DFT results

Within LAK on r²SCAN geometries, β-Ga2O3 (C2/m) with Ta on 2.5% of the Ga sites (9.5×10²⁰ cm⁻³) (periodic array of neutral dopants, site beside 6 O, at the undoped r2SCAN lattice, no spin-orbit coupling) (remark: not checked against measurements) is found to have a doped-to-undoped band velocity ratio at the Fermi surface, corrected for supercell band folding of 0.98, a Bloch character of the unfolded band at the Fermi energy of 97 %, a Ta contribution to the band at the Fermi level of 1.7 % and a projected weight of the undoped band on the atom to be replaced, at the Fermi surface of 1.3 %.

Within r2SCAN, β-Ga2O3 (C2/m) with Al on 2.5% of the Ga sites (9.5×10²⁰ cm⁻³) (periodic array of neutral dopants, site beside 6 O, at the undoped r2SCAN lattice, site symmetry m, no spin-orbit coupling) (remark: not checked against measurements; another form is close in energy, and other methods may prefer it) is found to have a ratio of doped to pristine conduction band velocity where EF would lie with one electron per dopant, corrected for the array's zone folding of 0.99, an unfolded conduction-band spectral weight at the Fermi level expected for one electron per dopant of 100 %, a contribution of aluminum orbitals to the conduction band at the hypothetical Fermi surface for one electron per dopant of 0.4 % and a projected weight of the undoped conduction band on the atom to be replaced, at the level one electron per dopant would reach of 1.3 %.

β-Ga2O3:Si (C2/m, [Si] = 6.3×10²⁰ cm⁻³, on 1.67% of Ga sites) (periodic supercell, dopant charge state q = 0, site next to 4 O, undoped r2SCAN cell parameters, SOC not included) was studied in r2SCAN (remark: not checked against measurements), where its doped-to-undoped band velocity ratio at the Fermi surface, corrected for supercell band folding equals 0.99, its Bloch character of the unfolded band at the Fermi energy equals 99 %, its Si contribution to the band at the Fermi level equals 0.3 % and its projected weight of the undoped band on the atom to be replaced, at the Fermi surface equals 0.8 %.

heavily antimony-doped ZnO (P63mc, 2.78% of the zinc replaced, 1.2×10²¹ dopant atoms/cm³) (periodic doping, neutral charge state, lattice vectors held at pristine r2SCAN values, 3m symmetry at the dopant, SOC off) was studied in HSE06 on r²SCAN geometries (remark: not checked against measurements; another form is close in energy, and other methods may prefer it), where its doped-to-undoped band velocity ratio at the Fermi surface, corrected for supercell band folding equals 0.88, its Bloch character of the unfolded band at the Fermi energy equals 76 %, its Sb contribution to the band at the Fermi level equals 6.8 % and its projected weight of the undoped band on the atom to be replaced, at the Fermi surface equals 1.3 %.

InGaZnO4:Hf (R3m) at a doping concentration of 7.7×10²⁰ cm⁻³ (6.25% of Zn replaced) (Ga and Zn on separate crystal planes, periodically arranged neutral dopants, cell fixed to the undoped r2SCAN one, spin-orbit interaction omitted) was studied in r2SCAN (remark: not checked against measurements), where its doped-to-undoped band velocity ratio at the Fermi surface, corrected for supercell band folding equals 1, its Bloch character of the unfolded band at the Fermi energy equals 99 %, its Hf contribution to the band at the Fermi level equals 0.5 % and its projected weight of the undoped band on the atom to be replaced, at the Fermi surface equals 0.5 %.

GaAs (F-43m) with Bi on 1.56% of the As sites (3.4×10²⁰ cm⁻³) (periodic array of neutral dopants, at the undoped r2SCAN lattice, no spin-orbit coupling) was studied in TASK on r²SCAN geometries (remark: not checked against measurements), where its ratio of doped to pristine conduction band velocity where EF would lie with one electron per dopant, corrected for the array's zone folding equals 1, its unfolded conduction-band spectral weight at the Fermi level expected for one electron per dopant equals 99 %, its contribution of bismuth orbitals to the conduction band at the hypothetical Fermi surface for one electron per dopant equals 0.3 % and its projected weight of the undoped conduction band on the atom to be replaced, at the level one electron per dopant would reach equals 0.6 %.

Si3Ge (P-4m2) with 12.5% of the Ge atoms replaced by P (1.5×10²¹ cm⁻³) (ordered-alloy model without spin-orbit coupling, periodic arrangement of neutral dopant atoms, undoped bulk r2SCAN cell dimensions) was studied in HSE06 on r²SCAN geometries (remark: not checked against measurements), where its doped-to-undoped band velocity ratio at the Fermi surface, corrected for supercell band folding equals 1, its Bloch character of the unfolded band at the Fermi energy equals 95 %, its P contribution to the band at the Fermi level equals 7.7 % and its projected weight of the undoped band on the atom to be replaced, at the Fermi surface equals 4.4 %.

Within r2SCAN, InGaZnO4 (R3m) with Y on 25% of the Zn sites (3.1×10²¹ cm⁻³) (crystal with Ga and Zn in separate layers, periodic array of neutral dopants, at the undoped r2SCAN lattice, no spin-orbit coupling) (remark: not checked against measurements) is found to have a doped-to-undoped band velocity ratio at the Fermi surface, corrected for supercell band folding of 1, a Bloch character of the unfolded band at the Fermi energy of 93 %, an Y contribution to the band at the Fermi level of 2.6 % and a projected weight of the undoped band on the atom to be replaced, at the Fermi surface of 1.9 %.

SiGe (F-43m) with Sn on 1.56% of the Si sites (3.7×10²⁰ cm⁻³) (ordered alloy, periodic array of neutral dopants, at the undoped r2SCAN lattice, no spin-orbit coupling) was studied in HSE06 on r²SCAN geometries (remark: not checked against measurements), where its ratio of doped to pristine conduction band velocity where EF would lie with one electron per dopant, corrected for the array's zone folding equals 1, its unfolded conduction-band spectral weight at the Fermi level expected for one electron per dopant equals 99 %, its contribution of tin orbitals to the conduction band at the hypothetical Fermi surface for one electron per dopant equals 0.9 % and its projected weight of the undoped conduction band on the atom to be replaced, at the level one electron per dopant would reach equals 0.7 %.

the P42/mnm phase of SnO2 containing 1.7×10²¹ tungsten atoms per cm³ in place of 6.25% of its tin atoms (periodically doped with neutral impurities, r2SCAN cell parameters from before doping, excluding SOC) was studied in TASK on r²SCAN geometries (remark: not checked against measurements; dopant states pin the Fermi level, so the carrier count is an estimate), where its band velocity relative to the undoped band's (corrected for the array's band folding, conduction band, at the level that 0.5 electrons per dopant would reach) equals 0.97, its spectral weight kept by the unfolded band (conduction band, at the level that 0.5 electrons per dopant would reach) equals 94 %, its share of the band on W (conduction band, at the level that 0.5 electrons per dopant would reach) equals 1.3 % and its share of the band on the replaced atom before doping (conduction band, at the level that 0.5 electrons per dopant would reach) equals 3.5 %.

Within r2SCAN, crystalline Si3Ge (P-4m2) with 2.5×10²⁰ cm⁻³ of Al impurities at 0.694% Si-site occupancy (ordered alloy, periodic array of neutral dopants, site beside 2 Si and 2 Ge, at the undoped r2SCAN lattice, site symmetry mm2, no spin-orbit coupling) (remark: not checked against measurements; another form is close in energy, and other methods may prefer it) is found to have a doped-to-undoped band velocity ratio at the Fermi surface, corrected for supercell band folding of 0.98, a Bloch character of the unfolded band at the Fermi energy of 94 %, an Al contribution to the band at the Fermi level of 1.3 % and a projected weight of the undoped band on the atom to be replaced, at the Fermi surface of 0.5 %.

Within HSE06 on r²SCAN geometries, InGaZnO4 (R3m) with Ge on 25% of the Ga sites (3.1×10²¹ cm⁻³) (crystal with Ga and Zn in separate layers, periodic array of neutral dopants, at the undoped r2SCAN lattice, no spin-orbit coupling) (remark: not checked against measurements) is found to have a doped-to-undoped band velocity ratio at the Fermi surface, corrected for supercell band folding of 1.05, a Bloch character of the unfolded band at the Fermi energy of 93 %, a Ge contribution to the band at the Fermi level of 10 % and a projected weight of the undoped band on the atom to be replaced, at the Fermi surface of 4.3 %.

arsenic-doped 3C-SiC (F-43m) with [As_Si] = 7.6×10²⁰ cm⁻³ (1.56% of that sublattice) (periodically doped with neutral impurities, r2SCAN cell parameters from before doping, excluding SOC) was studied in LAK on r²SCAN geometries (remark: not checked against measurements), where its doped-to-undoped band velocity ratio at the Fermi surface, corrected for supercell band folding equals 1, its Bloch character of the unfolded band at the Fermi energy equals 99 %, its As contribution to the band at the Fermi level equals 2.6 % and its projected weight of the undoped band on the atom to be replaced, at the Fermi surface equals 1.2 %.

Within LAK on r²SCAN geometries, SiC (polytype 4H, P63mc) with 7.6×10²⁰ cm⁻³ of P impurities at 1.56% occupancy of the Si sublattice (neutral dopants periodically arranged on quasi-cubic sites (4 C neighbors, symmetry 3m), undoped lattice constants from r2SCAN, SOC omitted) (remark: not checked against measurements; another form is close in energy, and other methods may prefer it) is found to have a doped-to-undoped band velocity ratio at the Fermi surface, corrected for supercell band folding of 0.95, a Bloch character of the unfolded band at the Fermi energy of 97 %, a P contribution to the band at the Fermi level of 4.9 % and a projected weight of the undoped band on the atom to be replaced, at the Fermi surface of 1.0 %.

the P42/mnm phase of SnO2 containing 1.1×10²¹ tungsten atoms per cm³ in place of 4.17% of its tin atoms (periodically doped with neutral impurities, r2SCAN cell parameters from before doping, excluding SOC) was studied in TASK on r²SCAN geometries (remark: not checked against measurements; dopant states pin the Fermi level, so the carrier count is an estimate), where its band velocity relative to the undoped band's (corrected for the array's band folding, conduction band, at the level that 0.5 electrons per dopant would reach) equals 0.97, its spectral weight kept by the unfolded band (conduction band, at the level that 0.5 electrons per dopant would reach) equals 97 %, its share of the band on W (conduction band, at the level that 0.5 electrons per dopant would reach) equals 0.5 % and its share of the band on the replaced atom before doping (conduction band, at the level that 0.5 electrons per dopant would reach) equals 2.4 %.

Within r2SCAN, InGaZnO4:Si (R3m) at a doping concentration of 4.9×10²⁰ cm⁻³ (4% of In replaced) (Ga and Zn on separate crystal planes, periodically arranged neutral dopants, cell fixed to the undoped r2SCAN one, spin-orbit interaction omitted) (remark: not checked against measurements) is found to have a doped-to-undoped band velocity ratio at the Fermi surface, corrected for supercell band folding of 0.99, a Bloch character of the unfolded band at the Fermi energy of 98 %, a Si contribution to the band at the Fermi level of 0.5 % and a projected weight of the undoped band on the atom to be replaced, at the Fermi surface of 1.2 %.

Si (Fd-3m) doped with 1.56 at.% substitutional Pb (7.7×10²⁰ cm⁻³) (periodically doped with neutral impurities, r2SCAN cell parameters from before doping, excluding SOC) was studied in HSE06 on r²SCAN geometries (remark: not checked against measurements), where its ratio of doped to pristine conduction band velocity where EF would lie with one electron per dopant, corrected for the array's zone folding equals 1, its unfolded conduction-band spectral weight at the Fermi level expected for one electron per dopant equals 94 %, its contribution of lead orbitals to the conduction band at the hypothetical Fermi surface for one electron per dopant equals 2.8 % and its projected weight of the undoped conduction band on the atom to be replaced, at the level one electron per dopant would reach equals 1.6 %.

Within r2SCAN, crystalline InGaZnO4 (R3m) at a substitutional W doping level of 3.1×10²¹/cm³ (In-site fraction 25%) (Ga and Zn on separate crystal planes, periodically arranged neutral dopants, cell fixed to the undoped r2SCAN one, spin-orbit interaction omitted) (remark: not checked against measurements; dopant states pin the Fermi level, so the carrier count is an estimate) is found to have a band velocity relative to the undoped band's (corrected for the array's band folding, conduction band, at the level that 0.5 electrons per dopant would reach) of 0.95, a spectral weight kept by the unfolded band (conduction band, at the level that 0.5 electrons per dopant would reach) of 92 %, a share of the band on W (conduction band, at the level that 0.5 electrons per dopant would reach) of 4.3 % and a share of the band on the replaced atom before doping (conduction band, at the level that 0.5 electrons per dopant would reach) of 6.2 %.

InGaZnO4:Sn (R3m) at a doping concentration of 7.7×10²⁰ cm⁻³ (6.25% of In replaced) (Ga and Zn on separate crystal planes, periodically arranged neutral dopants, cell fixed to the undoped r2SCAN one, spin-orbit interaction omitted) was studied in TASK on r²SCAN geometries (remark: not checked against measurements), where its doped-to-undoped band velocity ratio at the Fermi surface, corrected for supercell band folding equals 0.98, its Bloch character of the unfolded band at the Fermi energy equals 97 %, its Sn contribution to the band at the Fermi level equals 3.6 % and its projected weight of the undoped band on the atom to be replaced, at the Fermi surface equals 1.7 %.

3C-SiC (space group F-43m) doped with 1.8×10²¹ cm⁻³ Sn occupying 3.7% of the Si sites (periodically doped with neutral impurities, r2SCAN cell parameters from before doping, excluding SOC) was studied in LAK on r²SCAN geometries (remark: not checked against measurements), where its ratio of doped to pristine conduction band velocity where EF would lie with one electron per dopant, corrected for the array's zone folding equals 1, its unfolded conduction-band spectral weight at the Fermi level expected for one electron per dopant equals 98 %, its contribution of tin orbitals to the conduction band at the hypothetical Fermi surface for one electron per dopant equals 4.2 % and its projected weight of the undoped conduction band on the atom to be replaced, at the level one electron per dopant would reach equals 2.6 %.

Within TASK on r²SCAN geometries, Ge (Fd-3m) doped with 1.56 at.% substitutional Al (6.8×10²⁰ cm⁻³) (neutral dopants on a regular lattice, r2SCAN cell of the dopant-free crystal, SOC off, L valley used for the CBM) (remark: not checked against measurements) is found to have a doped-to-undoped band velocity ratio at the Fermi surface, corrected for supercell band folding of 0.99, a Bloch character of the unfolded band at the Fermi energy of 96 %, an Al contribution to the band at the Fermi level of 1.5 % and a projected weight of the undoped band on the atom to be replaced, at the Fermi surface of 1.6 %.

diamond-cubic Si (Fd-3m) with 3.12% of its atoms replaced by Ge (1.5×10²¹ cm⁻³) (periodically doped with neutral impurities, r2SCAN cell parameters from before doping, excluding SOC) was studied in r2SCAN (remark: not checked against measurements), where its ratio of doped to pristine conduction band velocity where EF would lie with one electron per dopant, corrected for the array's zone folding equals 1, its unfolded conduction-band spectral weight at the Fermi level expected for one electron per dopant equals 99 %, its contribution of germanium orbitals to the conduction band at the hypothetical Fermi surface for one electron per dopant equals 3.8 % and its projected weight of the undoped conduction band on the atom to be replaced, at the level one electron per dopant would reach equals 3.1 %.

Within LAK on r²SCAN geometries, germanium-doped 3C-SiC (F-43m) with [Ge_Si] = 4.5×10²⁰ cm⁻³ (0.926% of that sublattice) (periodically doped with neutral impurities, r2SCAN cell parameters from before doping, excluding SOC) (remark: not checked against measurements) is found to have a ratio of doped to pristine conduction band velocity where EF would lie with one electron per dopant, corrected for the array's zone folding of 1, an unfolded conduction-band spectral weight at the Fermi level expected for one electron per dopant of 100 %, a contribution of germanium orbitals to the conduction band at the hypothetical Fermi surface for one electron per dopant of 0.7 % and a projected weight of the undoped conduction band on the atom to be replaced, at the level one electron per dopant would reach of 0.7 %.

Within r2SCAN, crystalline Si3Ge (P-4m2) with 7.5×10²⁰ cm⁻³ of Al impurities at 6.25% Ge-site occupancy (ordered-alloy model without spin-orbit coupling, periodic arrangement of neutral dopant atoms, undoped bulk r2SCAN cell dimensions) (remark: not checked against measurements) is found to have a doped-to-undoped band velocity ratio at the Fermi surface, corrected for supercell band folding of 0.98, a Bloch character of the unfolded band at the Fermi energy of 92 %, an Al contribution to the band at the Fermi level of 3.1 % and a projected weight of the undoped band on the atom to be replaced, at the Fermi surface of 2.1 %.

Within TASK on r²SCAN geometries, Ge (Fd-3m) with Tl on 3.12% of the Ge sites (1.4×10²¹ cm⁻³) (periodic array of neutral dopants, at the undoped r2SCAN lattice, no spin-orbit coupling, conduction band edge taken at L) (remark: not checked against measurements) is found to have a doped-to-undoped band velocity ratio at the Fermi surface, corrected for supercell band folding of 1, a Bloch character of the unfolded band at the Fermi energy of 73 %, a Tl contribution to the band at the Fermi level of 8.7 % and a projected weight of the undoped band on the atom to be replaced, at the Fermi surface of 3.1 %.

InAs (F-43m) with S on 6.25% of the As sites (1.1×10²¹ cm⁻³) (periodic array of neutral dopants, at the undoped r2SCAN+rVV10 lattice, no spin-orbit coupling) was studied in TASK on r²SCAN geometries (remark: not checked against measurements), where its doped-to-undoped band velocity ratio at the Fermi surface, corrected for supercell band folding equals 0.99, its Bloch character of the unfolded band at the Fermi energy equals 91 %, its S contribution to the band at the Fermi level equals 4.9 % and its projected weight of the undoped band on the atom to be replaced, at the Fermi surface equals 3.1 %.

phosphorus-doped 3C-SiC (F-43m) with [P_Si] = 4.5×10²⁰ cm⁻³ (0.926% of that sublattice) (periodically doped with neutral impurities, r2SCAN cell parameters from before doping, excluding SOC) was studied in LAK on r²SCAN geometries (remark: not checked against measurements), where its doped-to-undoped band velocity ratio at the Fermi surface, corrected for supercell band folding equals 1, its Bloch character of the unfolded band at the Fermi energy equals 97 %, its P contribution to the band at the Fermi level equals 2.1 % and its projected weight of the undoped band on the atom to be replaced, at the Fermi surface equals 0.7 %.

Within LAK on r²SCAN geometries, ZnO:Si (P6_3mc, N_Si = 8.8×10²⁰ cm⁻³, substitutional on 2.08% of the Zn sublattice) (periodically doped with neutral impurities, r2SCAN cell parameters from before doping, excluding SOC) (remark: not checked against measurements) is found to have a doped-to-undoped band velocity ratio at the Fermi surface, corrected for supercell band folding of 0.99, a Bloch character of the unfolded band at the Fermi energy of 97 %, a Si contribution to the band at the Fermi level of 0.5 % and a projected weight of the undoped band on the atom to be replaced, at the Fermi surface of 0.9 %.

Within LAK on r²SCAN+rVV10 geometries, WS2 (2H polytype, P63/mmc) containing 7.7×10²⁰ Nb atoms per cm³ on 4.17% of its W lattice sites (periodically doped bulk layered solid, neutral dopants, cell held at the pristine r2SCAN+rVV10 size and shape, no spin-orbit interaction) (remark: not checked against measurements) is found to have a doped-to-undoped band velocity ratio at the Fermi surface, corrected for supercell band folding of 0.98, a Bloch character of the unfolded band at the Fermi energy of 90 %, a Nb contribution to the band at the Fermi level of 6.4 % and a projected weight of the undoped band on the atom to be replaced, at the Fermi surface of 2.9 %.

Within r2SCAN, heavily doped SiGe (F-43m) with 3.7% substitution of Ge by Bi ([Bi] = 8.7×10²⁰ cm⁻³) (ordered-alloy model without spin-orbit coupling, periodic arrangement of neutral dopant atoms, undoped bulk r2SCAN cell dimensions) (remark: not checked against measurements) is found to have a doped-to-undoped band velocity ratio at the Fermi surface, corrected for supercell band folding of 1, a Bloch character of the unfolded band at the Fermi energy of 94 %, a Bi contribution to the band at the Fermi level of 5.3 % and a projected weight of the undoped band on the atom to be replaced, at the Fermi surface of 2.0 %.

ZnO:F (P6_3mc, N_F = 8.8×10²⁰ cm⁻³, substitutional on 2.08% of the O sublattice) (periodically doped with neutral impurities, r2SCAN cell parameters from before doping, excluding SOC) was studied in TASK on r²SCAN geometries (remark: not checked against measurements), where its doped-to-undoped band velocity ratio at the Fermi surface, corrected for supercell band folding equals 0.99, its Bloch character of the unfolded band at the Fermi energy equals 99 %, its F contribution to the band at the Fermi level equals 0.6 % and its projected weight of the undoped band on the atom to be replaced, at the Fermi surface equals 1.1 %.

crystalline InGaZnO4 (R3m) at a substitutional Al doping level of 3.1×10²¹/cm³ (Ga-site fraction 25%) (Ga and Zn on separate crystal planes, periodically arranged neutral dopants, cell fixed to the undoped r2SCAN one, spin-orbit interaction omitted) was studied in LAK on r²SCAN geometries (remark: not checked against measurements), where its ratio of doped to pristine conduction band velocity where EF would lie with one electron per dopant, corrected for the array's zone folding equals 0.98, its unfolded conduction-band spectral weight at the Fermi level expected for one electron per dopant equals 98 %, its contribution of aluminum orbitals to the conduction band at the hypothetical Fermi surface for one electron per dopant equals 1.4 % and its projected weight of the undoped conduction band on the atom to be replaced, at the level one electron per dopant would reach equals 4.5 %.